First-principles data

crystal	symmetry	case	functional	remark	result	experimental value
NbWMo2Se8	Pmm2	-	PBEsol	-	density of states within about 0.4 eV of the Fermi level 0.332 states/eV per atom	-
orthorhombic LaAgPt2Al2	Cccm	-	r²SCAN-L	doubtful	density of states within about 0.4 eV of the Fermi level 0.562 states/eV per atom	-
Nb3MoS8	R3m	-	optB88-vdW	-	density of states within about 0.4 eV of the Fermi level 0.671 states/eV per atom	-
L12 Fe3Al	Pm-3m	-	r²SCAN+rVV10	-	density of states within about 0.4 eV of the Fermi level 0.437 states/eV per atom; spin polarisation near the Fermi level -46.71 %; largest spin moment on one atom 2.561 μB	Fe3Al (phase not stated): ordered moment 1.46 μB (for Fe, Fe_A site, simple-cubic sublattice, neutron diffraction)
cubic ScVF6	Fm-3m	-	rSCAN	doubtful: the run may have ended in a false, metastable or unconverged electronic or spin state	density of states within about 0.4 eV of the Fermi level 0.499 states/eV per atom	-
NbReMo2Se8	Pmm2	+1.5% biaxial strain in the (010) plane	LDA	-	density of states within about 0.4 eV of the Fermi level 0.436 states/eV per atom	-
orthorhombic SrAuSb	Amm2	-	PBEsol	-	density of states within about 0.4 eV of the Fermi level 0.272 states/eV per atom	-
Sc2Mn3Sn	C2/m	-	r²SCAN+rVV10	-	density of states within about 0.4 eV of the Fermi level 0.805 states/eV per atom; spin polarisation near the Fermi level -40.05 %; largest spin moment on one atom 3.900 μB	-
trigonal Fe2CoIr6	P-31m	-	r²SCAN+SOC	-	density of states within about 0.4 eV of the Fermi level 0.892 states/eV per atom; largest spin moment on one atom 3.072 μB; largest orbital moment on one atom, in size 0.095 μB	-
monoclinic ZrWSn2S8	C2/m	-	r²SCAN+D3(BJ)-ATM+SOC	-	density of states within about 0.4 eV of the Fermi level 0.358 states/eV per atom	-
tetragonal Co2NiAl3	P4/mmm	-	r²SCAN	-	density of states within about 0.4 eV of the Fermi level 0.512 states/eV per atom	-
trigonal MnNi2Pt9	P-3m1	-	r²SCAN	-	density of states within about 0.4 eV of the Fermi level 0.926 states/eV per atom; spin polarisation near the Fermi level -21.60 %; largest spin moment on one atom 4.147 μB	-